DFT results

compound & space group & system & method & result \\
\hline
AgBiO$_2$ & Pmc2$_1$ & (001) biaxial strain, ε$_∥$ = +2%, ε$_⊥$ = 0 & HSE06@PBE & computed smallest direct gap 1.782 eV \\
Eu2Cu12P7 & P-3 & - & PBE+U & volume 14.7 Å³ per atom \\